Simulation summary

With PBEsol, we obtain for hexagonal Ba$_{2}$Cu$_{2}$PSb (space group P-6m2) ((0001) in-plane biaxial strain of +2%) a lattice constant a of 4.434 Å, a lattice constant c of 9.178 Å, a density of 5.892 g/cm³, a mean distance to the nearest neighbour of 2.824 Å, a shortest distance from Cu to its first shell of neighbours of 2.560 Å and a longest distance from Cu to its first shell of neighbours of 2.560 Å.

With MACE-MPA-0 (machine-learned potential), we obtain for orthorhombic HfZrTi$_{2}$N$_{4}$ (space group Cmme) a bulk modulus of 258 GPa.

Calculations on wurtzite magnesium telluride with PBEsol yield a hole mass (harmonic mean over directions) of 0.439 m_e.

Calculations on rhombohedral LiAgCl$_{2}$ (space group R-3m) ([1-100] axis strained uniaxially by -0.8%) with SevenNet-l3i5 (machine-learned potential) (remark: without LO-TO splitting) yield a top optical phonon of 255 cm-1.